At the r²SCAN level, Gd5 Ni2 (C2/c) shows a largest atomic magnetic moment of 7.25 Bohr magnetons, a μ_0M of 2.49 T, a Fermi-level spin polarization magnitude of 13 % and an energy by which FM order is favored over the best competing order of 6 meV per magnetic atom. According to PBEsol+U, a hole in MgO at strains of +1% and −3% has a carrier self-trapping energy (E_st) of 0.243 eV, an activation energy for hopping of 0.399 eV and an optical depth of the trap of 1.82 eV. At the r²SCAN+rVV10 level, the (100) face of blue gold (AuIn2) shows a vacuum work function of 4.4 eV. At the GGA-PBE level, Sc5Ga3 (P63/mcm) shows a crystal density of 4.25 g/cm^3, a formation energy ΔE_cp relative to the most competing phases of 18 meV atom⁻¹, a cohesion energy of 4.08 eV/atom and an electronic DOS g(E_F) of 1.29 per eV per atom. According to r²SCAN+rVV10, Mg2 Po1 Te1 (I-42d) has a formation energy from the elements of -0.9 eV/atom. According to r²SCAN, Li1 N2 Re1 (P6_3/mmc) has an incompressibility of 202 GPa. At the r²SCAN level, Al2 Gd1 Ni1 (Cmcm) shows a net magnetization of 1.8 μB per atom. At the RPBE level, the (100) surface of La2Rh2Al (C2/c) shows an activation barrier E_a for N2(ads) dissociation calculated with the RPBE functional of 0.29 eV, a DFT-RPBE adsorption energy E_ad of molecularly adsorbed N2 of -0.60 eV and a DFT-RPBE energy of side-by-side N2 dissociation products of -1.66 eV.